{"compound": "V/GaS monolayer with one upper-face S monovacancy (one V atom, no substrate)", "method": "r²SCAN+rVV10", "remark": "not checked against measurements", "barrier to pass through the sheet from its deepest site [eV]": 2.76}
{"compound": "one Zr atom on free-standing pristine monolayer InSe", "method": "HSE06+rVV10 on r²SCAN+rVV10 geometries", "remark": "not checked against measurements; may not be converged; the highest hop lies on one face, not in the crossing; a lower state that displaces an atom of the sheet isn't counted", "barrier to pass through the sheet from its deepest site [eV]": 1.93}